Task: estimate the r2SCAN+U result for AlIrV2O8 [Cmm2].
Answer: crystal density 6.42 g cm⁻³, signed distance to the hull of all other phases (positive above) 71 meV atom⁻¹ and DOS(E_F) 0.02 per eV per atom

Q: What does r²SCAN give for TiIrVO6 [P-421m]?
A: The ΔE_f is -2.26 eV atom⁻¹.